DFT results

[r2SCAN+U+rVV10] CrSnF7 (P2_1/c) (remark: the magnetic order is undecided): net magnetic moment μ = 0.3 Bohr magnetons per atom
[r2SCAN] Ta (Fm-3m), (001) surface: surface energy σ = 2.6 J m⁻² [lab value: Ta (bcc, Im-3m): mean surface energy = 2.8 J/m²]
[r2SCAN+rVV10] Tl2Sb2TeSeS2 (P-1), (001) surface: surface energy σ = 0.2 J m⁻²
[r2SCAN] Ca(BrO3)2 (Fdd2), (100) surface: ionization potential (IP) = 7.5 eV